DFT results

crystal, system, method, remark, result
"α-quartz SiO2(0001) with 9.7 geminal silanols per nm², then modified (OH replaced by Cl: 0.7 per nm²)", "recoil ejection of Cl from the surface, kick along the outward normal to the Cl atom, which has 1 Cl-Si bond to the surface and is outermost, 1.44 nm² cell at 0 K", r2SCAN meta-GGA, not checked against measurements, vertical dissociation energy for removing a neutral chlorine atom at fixed geometry 5.06 eV
gaseous Zn(NHMe)2, name: bis(methylamido)zinc, B2GP-PLYP-D3(BJ)//ωB97X-D3(BJ), not checked against measurements; the ion is at best metastable, adiabatic electron affinity -0.25 eV; E(neutral) − E(anion) at the anion's equilibrium geometry 0.80 eV
interstitial Ga in a-SiCN:H with 39 at.% H, mean over cells' lowest sites, r2SCAN+rVV10 on r2SCAN geometries, not checked against measurements; the glass is a bond-switching model; charge or spin leaves the guest in some cells; inside a band, trap level E_t − E_v (+2/+3) -0.40 eV; trap level E_t − E_v (+1/+2) -0.40 eV
reaction Al(CH2CHCH2)(N(CH3)2)* → Al(N(CH3)2)* + CH2CHCH2* on Al/Ir-terminated IrAl(110), -, optB88-vdW//rev-vdW-DF2, this method puts whole depositions too far uphill, ΔE_r (each adsorbed species calculated separately) -0.26 eV
the reaction Mo(NH3)F4* → Mo(NH2)F4* + H* on Mo/N-terminated β-Mo2N(001), -, harmonic transition-state theory on optB88-vdW//rev-vdW-DF2, the same calculation in rev-vdW-DF2 missed its lab check on barriers, "log10 k_f(200 °C) in s⁻¹ 1.9; log10 k_f(300 °C) in s⁻¹ 3.6; log10 k_f(400 °C) in s⁻¹ 4.8; log10(k_rev/s⁻¹) at 300 °C, per site at unit coverages -0.1"
"loss of one H atom from adsorbed CHCHCHCH to the Ru(0001) surface, leaving CHCHCHC* and H*", -, harmonic transition-state theory on rev-vdW-DF2, this method missed its lab check on barriers, "log10 k_f(200 °C) in s⁻¹ 11.6; log10 k_f(300 °C) in s⁻¹ 11.9; log10 k_f(400 °C) in s⁻¹ 12.1; log10(k_rev/s⁻¹) at 300 °C, per site at unit coverages 8.0"
Ti-doped tetragonal Hf0.5Zr0.5O2 (P42/nmc) with 12.5% of the cation sites substituted, "stress-free, one quasi-random Hf14Zr14Ti4O64 cell", r2SCAN+rVV10, "the tetragonal cell is distorted, and is tetragonal only on average", Bader charge of Ti (average) 2.34 e; Bader charge of Hf (average) 2.73 e; Bader charge of Zr (average) 2.70 e; Bader charge of O (average) -1.33 e
freestanding (112)-oriented tetragonal HfO2 (P42/nmc) thin film with a thickness of 8 cation layers, "indexed on a 3.6 × 3.6 × 5.2 Å cell, with 1 NH3 taken up on each face per 36 Å² cell", r2SCAN+rVV10, not checked against measurements; it may have no barrier to the lower form; only metastable, "distance between cation planes 1 and 2, counting inward from the surface (average of top and bottom faces) 1.651 angstrom; distance between cation planes 2 and 3, counting inward from the surface (average of top and bottom faces) 1.876 angstrom; distance between cation planes 3 and 4, counting inward from the surface (average of top and bottom faces) 1.807 angstrom; distance between cation planes 4 and 5, counting inward from the surface (average of top and bottom faces) 1.804 angstrom"
bare a-InGaZnO4, "Si atom (bonded to N and 3 C; one of 2 alike) of intact adsorbed SiMe3(NHSiMe3), coverage 0.86 per nm²", HSE06 ΔSCF on r2SCAN+rVV10 geometries, "its lab check passed, but had no case like this; one small patch, and a learned potential made the glass; a bond of the surface opens", "Si 2p3/2 core ionization energy (relative to the vacuum level of the surface with no adsorbate, calibrated using one experimental peak) 106.76 eV"
gas-phase reaction GaMe2(NHiPr) → GaMe2(NH2) + propene, -, ωB97M-V//PBE0-D3(BJ), not checked against measurements, one-step activation enthalpy at 298 K 294.4 kJ/mol; single-step barrier height in Gibbs free energy at 298 K and 1 bar 294 kJ/mol; single-step barrier height in Gibbs free energy at 500 K and 1 bar 294 kJ/mol; single-step barrier height in Gibbs free energy at 700 K and 1 bar 293 kJ/mol
c-boron nitride, "silicon dopant on a nitrogen site, charge +2, 3 unpaired electrons, no free-carrier scattering, 1e20 defects/cm³", HSE06 (partly with r2SCAN force constants) + T-matrix and Boltzmann transport, "the same calculation in r2SCAN missed its lab check on dopants that give free carriers; leaves out scattering by the defect's spin or reorientation; from a small supercell, whose images affect the defect strongly", lattice thermal conductivity κ_L at 300 K in the mass-only approximation for defect scattering 648 W m-1 K-1
reaction SiBr* + H* → HBr* + Si* on Si-terminated C54-TiSi2(111), -, harmonic transition-state theory on rev-vdW-DF2, "this method missed its lab check on barriers; only an estimate, as no saddle converged", log10 of the forward rate constant in site⁻¹ s⁻¹ at 200 °C and unit coverages -1.9; log10 of the forward rate constant in site⁻¹ s⁻¹ at 300 °C and unit coverages 0.8; log10 of the forward rate constant in site⁻¹ s⁻¹ at 400 °C and unit coverages 2.7
substitutional Ag on the Li site at the 180° (11-20) domain wall of LiNbO3 (R3c), "the Y wall, charge 0, defect at (0.25, 0.25, 0.25) of the non-polar parent's rhombohedral cell, one defect per 82 Å² of wall", r2SCAN+rVV10, not checked against measurements, "energy barrier for the DW to step through the point defect, easy direction of motion 0.071 eV; E_a for the wall step through the defect, harder direction 0.172 eV; highest overall energy barrier for domain-wall motion past the defect in the easier direction 0.328 eV; largest overall uphill energy for the domain wall to get past the defect, harder of the two directions 0.328 eV; energy barrier for moving the defect-free domain wall over the same wall area 0.212 eV"
CH* + O* → OH* + C* on the W(110) surface, -, harmonic transition-state theory on RPBE//rev-vdW-DF2, -, "log10 of the forward rate constant in site⁻¹ s⁻¹ at 200 °C and unit coverages -10.8; log10 of the forward rate constant in site⁻¹ s⁻¹ at 300 °C and unit coverages -6.6; log10 of the forward rate constant in site⁻¹ s⁻¹ at 400 °C and unit coverages -3.7; log10(k_rev/s⁻¹) at 300 °C, per site at unit coverages 7.2"
elemental silicon, "bismuth substitutional, in its lowest form at each charge", DD-r2SCAN, -, "V_rel (q = 0) 13.6 Å³; biaxial strain coefficient of the formation energy, (001) plane, tensile strain positive, charge state q = 0 -106 meV/%; dE_f/dε (uniaxial stress ∥ [110], tensile ε > 0, q = 0) -50 meV/%"
amorphous In-Ga-O with In:Ga = 1:2, "Ga atom (bonded to 4 O; to 5 O without the defect; 3.83 Å from the defect) at interstitial H (charge -1; as a hydroxyl; nearest metals Ga at 2.5 Å, In at 2.6 Å, Ga at 2.7 Å, In at 2.7 Å and In at 3.5 Å)", LAK on r2SCAN geometries, "such values missed their lab check; a learned potential made the glass; metals trap two of the electrons, and in HSE06 such forms are almost never as stable as charge +1; includes a lasting rearrangement of the glass", C_Q (e²qQ/h) of ⁷¹Ga 32.6 MHz
Ruddlesden-Popper-type Sr4Ti3O10 with zirconium substituting for 1 of the titanium atoms in 2 formula units, "stress-free, space group C2/m", DD-PBE0 on r2SCAN+rVV10 geometries, not checked against measurements, theoretical electronic band gap 3.59 eV
a-In-Ga-Zn-O (In:Ga:Zn = 3:1:1) containing an F_i defect, "mean over 6 sites with 3 In around the defect's anion, Fermi level at the conduction band minimum, against ½F2", HSE06 hybrid DFT, a learned potential made the glass; not checked against measurements, formation energy in charge state -1 -2.86 eV
bixbyite yttrium sesquioxide, "palladium at an interstitial site, with the pure elements as reservoirs", HSE06 hybrid DFT, a lower state may be missing; a hybrid suits this metal reservoir poorly; not checked against measurements, ΔE_f(q = 0) with the Fermi energy at the VBM 3.44 eV; ΔE_f(q = -2) with the Fermi energy at the VBM 13.18 eV; ΔE_f(q = -3) with the Fermi energy at the VBM 18.80 eV
O vacancy holding two H in amorphous In-Zn oxide (In:Zn = 5:1), mean over sites, DD-PBE0, a learned potential made the glass; not checked against measurements, "energy of reaction per H for incorporation of H from H2 gas into the vacancy, q = +2 before and 0 after filling, E_F at CBM (negative = exothermic) 0.39 eV; energy of reaction per H for incorporation of H from H2 gas into the vacancy, q = 0 before and 0 after filling, E_F at CBM (negative = exothermic) 0.05 eV"
"HNEtMe adsorbed on bare Ge(100), with buckled dimers (p(2×2))", "coverage 0.78 per nm², intact", rev-vdW-DF2//r2SCAN+rVV10, the same calculation in r2SCAN+rVV10 missed its lab check, "energy of adsorption, negative when adsorption is favorable -1.37 eV"
gaseous HfCl(OH), name: chloro(hydroxo)hafnium, binary-encounter-Bethe (BEB) theory on Hartree-Fock orbitals with an ωB97M-V threshold, not checked against measurements; Hartree-Fock's electronic state may differ from DFT's; the spin-orbit correction may lower a closed shell slightly too much, electron-impact total ionization cross section (TICS) at 50 eV 9.49 Å²; electron-impact total ionization cross section (TICS) at 70 eV 9.75 Å²; electron-impact total ionization cross section (TICS) at 100 eV 9.32 Å²; electron-impact total ionization cross section (TICS) at 200 eV 7.28 Å²; electron-impact total ionization cross section (TICS) at 500 eV 4.25 Å²; electron-impact total ionization cross section (TICS) at 1000 eV 2.58 Å²
layered hexagonal (held flat) Al0.67Sc0.33N with Ga on 8.33% of the cation sites, "clamped to the wurtzite phase's (0001) plane at +1% biaxial strain, one quasi-random Al28Sc16Ga4N48 cell", HSE06 on r2SCAN+rVV10 geometries, not checked against measurements, "E_VBM − E_VBM(wurtzite film), aligned at the anions 1.23 eV; CBM relative to the wurtzite film's CBM (anion-aligned) -0.45 eV"
bare copper(111), "reaction [C4H9S]* + HfCpCl3 → Cl* + [C4H9S]Hf(C5H5)Cl2 (HfCpCl3 = trichloro(cyclopentadienyl)hafnium) at a full inhibitor layer of butanethiol (bound by BuSH → C4H9S* + ½ H2; 6.1 per nm²), 1.48 nm² cell, gas at 10 Pa", transition-state theory on r2SCAN+rVV10, "not checked against measurements; a surface atom is drawn up, over an unknown barrier; an inhibitor lifts off the surface, over an unknown barrier; from a constrained structure, not a true saddle; the final products' energy is unknown; with estimated vibrations", "common logarithm of the net per-site reaction rate in s⁻¹ at 150 °C, competition from other reactions ignored -38.5; common logarithm of the net per-site reaction rate in s⁻¹ at 250 °C, competition from other reactions ignored -31.4; common logarithm of the net per-site reaction rate in s⁻¹ at 350 °C, competition from other reactions ignored -26.5"